Computed values

Formula, Symmetry, Method, Density [g/cm³], Energy above competing phases [meV/atom], Cohesive energy [eV/atom]
SnGeSi2, I-42d, r2SCAN meta-GGA, 4.26, 99, 4.02